{"formula": "Ag₂ZnSnS₄ (AZTS)", "sg": "No. 82", "xc": "DFT-PBEsol", "volume [Å³/atom]": 22.3}